Calculations on Al2GaInP4 (#160) with PBE+D3(BJ) (remark: doubtful: the cell and its end members may not have kept one structure) yield a mixing enthalpy with respect to R3m InAlP2 and R3m GaAlP2 of 8.811 meV/atom.